Simulation summary

With r²SCAN+rVV10, we obtain for the (0001) surface of Bi<sub>6</sub>GeTe<sub>10</sub> (space group R-3m) (outermost layer Te, subsurface Bi, Te, Bi, Te, Te, Bi, Te and Ge) a work of cleavage of 19.7 meV Å⁻² and an azimuthally averaged tensile surface stress of 0.2 N/m.